DFT results

AlTaS4 (space group P-6m2) | LDA | volume: 17.2 Å3/atom